DFT results

Formula  Symmetry  Case  Method  Result
(NH4)3CsSn4F12  P1  -  DD-RSH-CAM with spin-orbit coupling  calculated energy gap 6.20 eV
ordered ThMg0.5Zn0.5AsN  P-4m2  neutral N vacancy, nitrogen chemical potential at its upper limit  r2SCAN meta-GGA  formation enthalpy 4.07 eV
Ba6Pt5Te16  C2/m  -  r2SCAN meta-GGA  heat of formation -1.11 eV atom⁻¹
Ba3Si4Te  Pnma  (100) surface  r2SCAN meta-GGA  specific surface energy 0.39 J m⁻²